DFT results

ZnO(0001) (wurtzite, hydroxylated, 5.6 bridging OH/nm²), surface Zn atom (bonded to 3 O, and to O of the adsorbate; 1.2 Å below the adsorbate-free surface's top heavy atom) beside reacted H2O2 (split into HO2 (on Zn) and H (on O)), θ = 0.92 nm⁻² | PBEsol ΔSCF on r²SCAN+rVV10 geometries (remark: the slab has an unscreened polarization field; the slab's own field lowers the top's lines by roughly 0.2 eV against the substrate's; other products may be lower) | Zn 2p3/2 CLS relative to the substrate component 0.06 eV